| Crystal | Symmetry | Theory | Remark | Energy relative to the composition-weighted average of In₃P₂As and In₃Sb₂As in their P3m1 forms [meV atom⁻¹] |
|---|---|---|---|---|
| trigonal In₆Sb₃PAs₂ | P3m1 | PBE | doubtful: the cell and its end members may not have kept one structure | 18.70 |